{"compound": "AlN", "space_group": "P63mc", "system": "ordered alloy with Sb on 1 of 8 N sites, wurtzite structure, neutral Al8N7Sb cell of symmetry P3m1, in tension along [0001], other stresses relaxed", "method": "r2SCAN", "remark": "not checked against measurements; earlier instabilities weren't tested", "Δσ_ideal/σ_ideal(pure host) [%]": -48.0}